Computed values

When 4H-SiC (space group P6₃mc) in which Ti replaces 6.25% of the Si atoms (3.0×10²¹ cm⁻³) (dopants: neutral and periodic, site: quasi-cubic, neighbors: 4 C, lattice: undoped r2SCAN, site symmetry: 3m, SOC: off) is calculated with HSE06 on r2SCAN geometries (remark: not checked against measurements; another form is close in energy, and other methods may prefer it; other states lie between the host-like edges), the calculated gap between the doped cell's filled and empty bands (at the sampled k-points) is 3.176 eV.

We ran r2SCAN on the F-43m GaSb host with boron incorporated at 3.12% of the gallium lattice positions (5.5×10²⁰ cm⁻³) (periodically arranged neutral impurities, cell dimensions from r2SCAN+rVV10 for the undoped crystal, no spin-orbit interaction) (remark: not checked against measurements; other states lie between the host-like edges) and found that its calculated gap between the doped cell's filled and empty bands (at the sampled k-points) is 0.365 eV.